Calculated properties

With DLPNO-CCSD(T)/CBS//B3LYP-D4 plus ωB97M-V/SMD solvation, we obtain for the rupture of the Si–N linkage upon OH⁻ attack on SiF3–N(SiH3)2 (a molecular model of silicon nitride) in aqueous media (etchant at 1 mol/L, no additional explicit waters, associative path) (remark: this method missed its lab check; with so few waters the separated reactants lie too high, so the etchant seems too reactive) a Gibbs free energy of the reactant complex relative to the separated reactants at 25 °C of 17.2 kJ/mol, a G(adduct intermediate) − G(separated reactants) at 25 °C of -129.0 kJ/mol, a free energy of the second transition state (Si–N bond breaking and hydrogen transfer) with respect to the isolated reactants at 25 °C of -34.3 kJ/mol and a G(product complex) − G(separated reactants) at 25 °C of -110.4 kJ/mol.

Calculations on gaseous AlAsC12H28, the monomer of Al2(C8H18As)2(Et)4 (C8H18As has SMILES CC(C)(C)[As-]C(C)(C)C) (corresponding to a hypothetical crystal of space group P2/c with a primitive cell of 2 formula units, packed as in the In analogue) with rev-vdW-DF2 yield a magnitude of the molecular dipole of 1.11 D.

Calculations on the reaction CoCp(CO)2* + O* → Co(CO)2* + cyclo[CH(O)CHCHCHCH]* on Co(0001) with harmonic transition-state theory on optB88-vdW//rev-vdW-DF2 (remark: the same calculation in rev-vdW-DF2 missed its lab check on barriers; the path may rise further; a lower path, on which other bonds change too, may exist; only an estimate, as no saddle converged) yield a log10 k_fwd (s⁻¹ per site, unit coverages) at 200 °C of -17.7, a log10 k_fwd (s⁻¹ per site, unit coverages) at 300 °C of -12.5, a log10 k_fwd (s⁻¹ per site, unit coverages) at 400 °C of -8.8 and a log10 of the site-normalized backward rate constant in s⁻¹ at unit coverages, 300 °C of -3.1.

With binary-encounter-Bethe (BEB) theory on G0W0 levels//ωB97X-D3(BJ), we obtain for gaseous BH3(NCMe) (name: (acetonitrile)trihydridoboron) (remark: not checked against measurements) an electron energy E_max at peak ionization cross section of 72 eV.

With r2SCAN on HSE06 geometries, we obtain for a substitutional Ge impurity at the Al site adjacent to a substitutional Ga impurity at the Al site (Ge(Al)–Ga(Al)) in wurtzite aluminium nitride (charge 0, spin 1/2, about Cs symmetry, nucleus: Al with 4 N at 1.86 to 1.89 Å, 3.19 Å from the atom with the most spin) (remark: this charge is never the stable one; the isotropic part lacks core polarization) an isotropic component of the aluminum-27 hyperfine interaction of 21.9 MHz and a ²⁷Al anisotropic hyperfine constant b (A∥ = a + 2b) of 2.06 MHz.

Calculations on the conversion of adsorbed HCOOH to adsorbed HCOO plus adsorbed hydrogen on Ru(0001) covered beforehand by 0.6 p-cymene per nm² (1.59 nm² cell, cymene: p-cymene) with RPBE//rev-vdW-DF2 (remark: the clean surface's cell may differ in width) yield an ETS(covered) − ETS(clean), both relative to the gas phase of 0.05 eV.

With r2SCAN, we obtain for Ag on Zn's site next to a vacancy of S in zinc-blende ZnS (F-43m) (charge +1) an average partial charge from Bader analysis of 3 sulfur atoms 3.0 Å away from the defect center of -0.89 e, an average partial charge from Bader analysis of 3 zinc atoms 3.6 Å away from the defect center of 0.91 e, an average partial charge from Bader analysis of 4 sulfur atoms 4.1 Å away from the defect center of -0.93 e, a net atomic charge from Bader analysis for one Zn atom 4.6 Å from the center of the defect of 0.94 e, an average partial charge from Bader analysis of 2 zinc atoms 4.7 Å away from the defect center of 0.94 e and an average partial charge from Bader analysis of 3 sulfur atoms 5.0 Å away from the defect center of -0.93 e.

Calculations on an O atom (bonded to 3 In; 3.17 Å from the defect) at an O vacancy holding two H (charge +2; as one H on metal and a hydroxyl; the missing O was bonded to 2 In and 2 Zn; nearest metals Zn at 1.9 Å, In at 2.4 Å, Zn at 2.7 Å, In at 2.7 Å and Zn at 3.1 Å) in amorphous indium zinc oxide with an atomic In:Zn ratio of 1:2 with HSE06 on r2SCAN geometries (remark: such values missed their lab check; a learned potential made the glass) yield an oxygen-17 quadrupolar coupling C_Q of 4.67 MHz.